DFT-r2SCAN predicts that the Na-Ba-Cu compound Na3Ba2Cu2 [R-3m, No. 166] (spin-orbit: if heavy) has a resistivity at 300 K of a square wire 8 nm wide in r2SCAN, with any correction for spin-orbit coupling of 65.1 μΩ cm.
DFT-r2SCAN predicts that C3NZr4 [R-3m, No. 166] (spin-orbit: if heavy) has a resistivity at 300 K of a square wire 8 nm wide in r2SCAN, with any correction for spin-orbit coupling of 33.7 μΩ cm.
DFT-r2SCAN gives Sc2InN [P63/mmc] a resistivity at 300 K of a square wire 8 nm wide in r2SCAN, with any correction for spin-orbit coupling of 24.7 μΩ cm, a Drude lifetime of the electrons at 300 K in r2SCAN, with any correction for spin-orbit coupling of 12.1 fs, a phonon-limited resistivity at 77 K by Ziman's formula in r2SCAN, with any correction for spin-orbit coupling of 2.79 μΩ cm, a plasma energy in r2SCAN, with any correction for spin-orbit coupling of 4.33 eV, a rise of the phonon-limited resistivity with temperature at 300 K of 0.396 % per K and a ratio of the highest to the lowest resistivity by direction in r2SCAN, with any correction for spin-orbit coupling of 4.98.
DFT-r2SCAN predicts that the Ru-Rh compound RuRh7 [Fm-3m, No. 225] has a resistivity at 300 K of a square wire 8 nm wide in r2SCAN, with any correction for spin-orbit coupling of 12.6 μΩ cm, a Drude lifetime of the electrons at 300 K in r2SCAN, with any correction for spin-orbit coupling of 9.2 fs, a phonon-limited resistivity at 77 K by Ziman's formula in r2SCAN, with any correction for spin-orbit coupling of 0.88 μΩ cm, a plasma energy in r2SCAN, with any correction for spin-orbit coupling of 8.64 eV, a rise of the phonon-limited resistivity with temperature at 300 K in r2SCAN, with any correction for spin-orbit coupling of 0.372 % per K and a ratio of the highest to the lowest resistivity by direction in r2SCAN, with any correction for spin-orbit coupling of 1.00.
DFT-r2SCAN predicts that Y4P3 (yttrium phosphide) [R-3m, No. 166] has a resistivity at 300 K of a square wire 8 nm wide in r2SCAN, with any correction for spin-orbit coupling of 50.9 μΩ cm, a Drude lifetime of the electrons at 300 K in r2SCAN, with any correction for spin-orbit coupling of 26.6 fs, a phonon-limited resistivity at 77 K by Ziman's formula in r2SCAN, with any correction for spin-orbit coupling of 4.42 μΩ cm, a plasma energy in r2SCAN of 2.45 eV, a rise of the phonon-limited resistivity with temperature at 300 K in r2SCAN, with any correction for spin-orbit coupling of 0.372 % per K and a ratio of the highest to the lowest resistivity by direction in r2SCAN, with any correction for spin-orbit coupling of 6.60.
DFT-r2SCAN gives ScZr4N4 [I4/m] a resistivity at 300 K of a square wire 8 nm wide in r2SCAN, with any correction for spin-orbit coupling of 38.2 μΩ cm, a Drude lifetime of the electrons at 300 K in r2SCAN, with any correction for spin-orbit coupling of 8.1 fs, a phonon-limited resistivity at 77 K by Ziman's formula in r2SCAN, with any correction for spin-orbit coupling of 2.53 μΩ cm, a plasma energy in r2SCAN, with any correction for spin-orbit coupling of 4.17 eV, a rise of the phonon-limited resistivity with temperature at 300 K of 0.450 % per K and a ratio of the highest to the lowest resistivity by direction in r2SCAN, with any correction for spin-orbit coupling of 1.58.
DFT-r2SCAN gives rock-salt TiN [Fm-3m] a resistivity at 300 K of a square wire 8 nm wide in r2SCAN, with any correction for spin-orbit coupling of 21.1 μΩ cm, a Drude lifetime of the electrons at 300 K in r2SCAN, with any correction for spin-orbit coupling of 4.8 fs, a phonon-limited resistivity at 77 K by Ziman's formula in r2SCAN, with any correction for spin-orbit coupling of 1.19 μΩ cm, a plasma energy in r2SCAN, with any correction for spin-orbit coupling of 7.86 eV, a rise of the phonon-limited resistivity with temperature at 300 K in r2SCAN, with any correction for spin-orbit coupling of 0.435 % per K and a ratio of the highest to the lowest resistivity by direction in r2SCAN, with any correction for spin-orbit coupling of 1.00.
DFT-r2SCAN gives TiMoB2 (titanium molybdenum boride) [Amm2, No. 38] a resistivity at 300 K of a square wire 8 nm wide in r2SCAN, with any correction for spin-orbit coupling of 30.3 μΩ cm, a Drude lifetime of the electrons at 300 K in r2SCAN, with any correction for spin-orbit coupling of 34.1 fs, a phonon-limited resistivity at 77 K by Ziman's formula in r2SCAN, with any correction for spin-orbit coupling of 0.75 μΩ cm, a plasma energy in r2SCAN, with any correction for spin-orbit coupling of 3.25 eV, a rise of the phonon-limited resistivity with temperature at 300 K in r2SCAN, with any correction for spin-orbit coupling of 0.472 % per K and a ratio of the highest to the lowest resistivity by direction in r2SCAN, with any correction for spin-orbit coupling of 1.54.